[PET-MAD-S 1.6 (machine-learned potential)] monoclinic Lu₂TaNbSe₈ (P2) (remark: doubtful: the cell and its end members may not have kept one structure): energy of mixing from LuTaSe4 and LuNbSe4 in the P2/c structure = -0.497 meV/atom